DFT results

r2SCAN on HSE06 geometries predicts that a zirconium-for-aluminum substitution neighboring a hafnium-for-aluminum substitution (Zr_{Al}–Hf_{Al}) in wurtzite AlN [P6_3mc, hexagonal] (charge +1, spin 1/2, about C1 symmetry, nucleus: N with 3 Al at 1.87 to 1.89 Å and 1 Zr at 2.10 Å, 2.1 Å from the atom with the most spin) (remark: in a test radical the isotropic part was over 25% off the all-electron value) has a ¹⁴N Fermi contact hyperfine constant of 10.3 MHz and a nitrogen-14 anisotropic hyperfine parameter (A∥ − a)/2 of 2.04 MHz.